compound, system, theory, remark, IP of the P+ surface [eV], ionization potential (IP) of the negative polar face [eV], electron affinity (positive polarization face) [eV], electron affinity (negative polarization face) [eV], theoretical VBM–CBM gap (counting any surface states) [eV]
free-standing (001) slab of polar orthorhombic (Pca21) HfO2 with 2 cation layers, "polar axis along c, bare slab, optimized in-plane lattice constants, areas and face labels from the as-cut cell and its polarization", HSE06 on r2SCAN+rVV10 geometries, "not checked against measurements; the film left that phase as it relaxed, and what it became depends on the search; the k-mesh can miss a band edge", 9.53, 9.53, 2.75, 2.75, 6.79